First-principles data

## α-cristobalite SiO2(101) with 4.9 single Si-OH groups per nm², reaction O-Mn(iPr-amd)* + H2 → O-MnH* + HiPr-amd (co-reactant's ligand exchange; following O-H* + Mn(iPr-amd)2 → O-Mn(iPr-amd)* + HiPr-amd; the grafted Mn is bonded to one O and one OH of the surface; iPr-amd = N,N'-diisopropylacetamidinato), cell cross-section 1.63 nm² parallel to the surface
transition-state theory on rev-vdW-DF2//r2SCAN+rVV10 results
remark: r2SCAN+rVV10 missed its lab check on barriers; a lower path may exist; the products lie above the transition state
log₁₀ of the rate of crossing the barrier from the gas, per free site, in s⁻¹, at p = 1 Torr and T = 100 °C: -8.8
log₁₀ of the rate of crossing the barrier from the gas, per free site, in s⁻¹, at p = 1 Torr and T = 200 °C: -6.2
log₁₀ of the rate of crossing the barrier from the gas, per free site, in s⁻¹, at p = 1 Torr and T = 300 °C: -4.4
log₁₀ of the rate of crossing the barrier from the gas, per free site, in s⁻¹, at p = 1 Torr and T = 400 °C: -3.2